First-principles data

DFT-LDA run on Mg6Ir2Rh, (0001) slab, about 8 Å thick (on the ordered crystal's own axes), with Hg for the outermost Mg finished: theoretical E_gap = 0.0 eV
HSE run on hcp Ru [P63/mmc], Mn substituting for Ru, 1 in 36 finished: ΔE_sub = 2.3 eV
GGA-PBEsol run on Mg6Bi2N [Fm-3m, No. 225] finished: density of states within about 0.2 eV of the Fermi energy = 0.321 states/eV per atom
GGA-PBEsol run on Cr2FeGaN [P4/mmm, No. 123], Fe_{Cr}[0] center, 30-atom cell, from the pure elements (remark: doubtful) finished: defect formation enthalpy ΔHf = 0.1 eV
HSE run on CrIr2Pd [R-3m, No. 166], (11-20)-oriented surface, 5.4 Å film (remark: doubtful: it includes the strain energy of another functional's geometry) finished: surface energy σ = 2.6 J/m²
r2SCAN+D3(BJ) run on aragonite CaCO3 [Pnma], (001) surface, 7.9 Å film finished: electron affinity χ = 0.5 eV
OFR2 run on ScTiSnN [P63mc], neutral Ti vacancy, 32-atom cell, from the pure elements (remark: doubtful: it includes the strain energy of another functional's geometry) finished: defect formation enthalpy ΔHf = 2.3 eV
r²SCAN run on spinel SnGe2N4 finished: Ge3N4–Sn3N4 mixing energy (Fd-3m endmembers as reference) = 35.48 meV/atom, Poisson's ratio (Hill) = 0.248, empirical Vickers hardness estimate = 20.21 GPa, longitudinal sound speed in the polycrystalline material = 7.619 km s⁻¹, vt (polycrystal) = 4.410 km s⁻¹, θD from elastic constants = 654.7 K
GGA-PBEsol run on Y3FeAg, (010) slab, about 8 Å thick (on the ordered crystal's own axes) finished: theoretical E_gap = 0.0 eV
r2SCAN+D3(BJ) run on K2NaScF6 [I4/m, No. 87], (100)-oriented surface, 11.9 Å film finished: surface energy σ = 0.8 J/m²
r2SCAN+D3(BJ)-ATM run on ilmenite-type zinc metatitanate [R-3, No. 148], Ag_{Zn} center, 1 in 8 finished: ΔE_sub = 4.0 eV
CHGNet 0.3.0 (machine-learned potential) run on iron diantimonide (FeSb2) [Pnnm, No. 58], (001)-oriented surface, 4.7 Å film finished: surface energy σ = 0.6 J/m²